DFT results

When substitutional carbon on the oxygen site (C_O) in Li2HfO3 (C2/c) (8f site at (0.23, 0.42, 0.51)) is calculated with r2SCAN with HSE06 band edges (remark: further charges may be stable), the number of unpaired electrons (q = +4) is 0.00, the number of unpaired electrons (q = +2) is 2, the number of unpaired electrons (q = 0) is 2, the number of unpaired electrons (q = -1) is 1 and the number of unpaired electrons (q = -2) is 0.00. We ran r2SCAN with HSE06 band edges on substitutional nitrogen on the oxygen site (N_O) in Ca2BiO2(AsO4) (Cmc2_1) (4a position with (x, y, z) = (0, 0.18, 0.76)) and found that its number of unpaired electrons (q = +1) is 0.00, its number of unpaired electrons (q = 0) is 1 and its number of unpaired electrons (q = -1) is 0.00.